Simulation summary

PBEsol gives the solute Mo on the (100) surface of Cu [Fm-3m] (unreconstructed, with the step along [011], on the vicinal (9 -1 1) surface with terraces 11.4 Å wide, one Mo per 7.6 Å of step, with Mo in place of a top-layer Cu atom at the step's foot) (remark: converged only to about 0.04 eV) a WF shift vs. the pristine surface of 0.11 eV.